When bismuth scandium sulfide (BiScS3) (R3c) is calculated with r2SCAN meta-GGA, the total magnetic moment per atom is 0.00 μB per atom.